At the BEEF-vdW level, tetragonal Sc3CoIn2 intermetallic (P4/mmm) (+1.2% (110) biaxial strain) shows a density of states within about 0.2 eV of the Fermi level of 0.518 states/eV per atom, a largest spin moment on one atom of 1.078 μB, an energy relative to the unstrained cell of 2.545 meV/atom and a mean in-plane stress, positive in tension of 1.613 GPa.